Be on Ga's site next to Ge on Ga's site in β-Ga2O3 (C2/m) (charge 0, on the Ga site with 4 O at 1.84 to 1.87 Å, atom: Ge with 4 O at 1.76 to 1.79 Å, part of the defect) was studied in r2SCAN ΔSCF (remark: such values missed their lab check), where its Ge 2p binding energy minus that of germanium substituting for gallium in charge state +1 equals -0.43 eV, its Ge 2p initial-state CLS vs. Ge_Ga (q = +1) equals -0.45 eV and its final-state component of the Ge 2p CLS (vs. Ge_Ga with q = +1) equals 0.02 eV.
Within r2SCAN ΔSCF on HSE06 geometries, a Ge atom (bonded to 3 Si at 2.38 to 2.44 Å; 2.1 Å from the defect's centre; 3.1 Å into the Si0.75Ge0.25 from the Si0.75Ge0.25/SiO2 interface at the channel's upper face) at a Si vacancy (charge -2; 1.7 Å into the Si0.75Ge0.25 from the Si0.75Ge0.25/SiO2 interface at the channel's upper face) in a stack of HfO2/SiO2 gate stack on Si0.75Ge0.25(001) biaxially strained to Si (remark: atoms' shifts narrowly missed their lab check; one small model of the interface; the alloy is an ordered stand-in; atoms move off their sites) is found to have a Ge 2p core-level shift (CLS) referenced to the same atom in the defect-free cell of -1.45 eV.
Within PBEsol ΔSCF on HSE06 geometries, a Ge atom (bonded to 4 Si at 2.41 to 2.70 Å; 2.1 Å from the defect's centre; 7.4 Å into the Si0.75Ge0.25 from the interface) at a Ge vacancy (charge -2; 6.3 Å into the Si0.75Ge0.25 from the interface) in a stack of SiO2 on Si0.75Ge0.25(001) pseudomorphic to Si (remark: atoms' shifts narrowly missed their lab check; one small model of the interface; the alloy is an ordered stand-in) is found to have a Ge 2p CLS vs. the mean BE in the defect-free Si0.75Ge0.25 interior of -0.95 eV, a germanium 2p chemical shift excluding final-state screening, referred to the average photoemission line inside the Si0.75Ge0.25 without the defect of -0.87 eV and a contribution of final-state effects to the germanium 2p XPS peak shift from the mean position inside the Si0.75Ge0.25 without the defect of -0.08 eV.
Within HSE06 ΔSCF on r2SCAN geometries, the F-In pair (F_{i}–In_{Ge}) in diamond-cubic germanium (Fd-3m, cubic) (at the measured lattice, charge 0, atom: Ge with 1 F at 1.85 Å and 3 Ge at 2.42 to 2.43 Å, 1.8 Å from the defect) (remark: such values missed their lab check; one k-point can split like atoms by about 0.3 eV) is found to have a Ge 2p core-level shift relative to the perfect crystal of 0.71 eV.
Within r2SCAN ΔSCF on HSE06 geometries, a Ge atom (bonded to 1 O at 1.80 Å and 3 Ge at 2.42 to 2.44 Å; 1.7 Å into the Ge from the interface) in a stack of GeO2-on-germanium system with (001) substrate orientation (remark: atoms' shifts narrowly missed their lab check; one small model of the interface) is found to have a Ge 2p XPS peak shift towards higher binding energy from the average position inside the elemental germanium of 0.49 eV.
Within PBEsol ΔSCF on r2SCAN geometries, the Ge-Ge pair (Ge_{Si}–Ge_{Si}) in beta-silicon nitride (charge -2, atom: Ge with 3 N at 1.95 to 2.00 Å, part of the defect) (remark: such values missed their lab check) is found to have a Ge 2p binding energy minus that of germanium substituting for silicon in charge state 0 of -2.68 eV.
An Au dopant on a Si site (Au_{Si}) in zinc-blende GeSi (an ordered alloy, charge -1, atom: Ge with 3 Si at 2.35 to 2.42 Å and 1 Au at 2.46 Å, 2.5 Å from the defect) was studied in r2SCAN ΔSCF (remark: such values missed their lab check; the ground state's spin is unsure; one k-point can split like atoms by about 0.3 eV; less sure, as charge may have moved towards the hole), where its Ge 2p core-level shift relative to the perfect crystal equals -0.58 eV and its final-state relaxation contribution to the Ge 2p BE shift from the perfect-lattice value equals -0.24 eV.
Within r2SCAN ΔSCF, Ge on Al's site next to Sc on Al's site in wurtzite AlN (P63mc) (charge -1, atom: Ge with 3 N at 1.99 Å, part of the defect) (remark: such values missed their lab check) is found to have a Ge 2p binding energy minus that of germanium substituting for aluminum in charge state +1 of -2.35 eV, a Ge 2p initial-state CLS vs. Ge_Al (q = +1) of -2.11 eV and a final-state component of the Ge 2p CLS (vs. Ge_Al with q = +1) of -0.24 eV.
Within r2SCAN ΔSCF, the Ge-Ga pair (Ge_{Zr}–Ga_{Zr}) in baddeleyite (zirconium dioxide) (charge -1, atom: Ge with 6 O at 1.87 to 2.28 Å, part of the defect) (remark: such values missed their lab check) is found to have a Ge 2p binding energy minus that of germanium substituting for zirconium in charge state 0 of -0.22 eV, a Ge 2p initial-state CLS vs. Ge_Zr (q = 0) of -0.24 eV and a final-state component of the Ge 2p CLS (vs. Ge_Zr with q = 0) of 0.02 eV.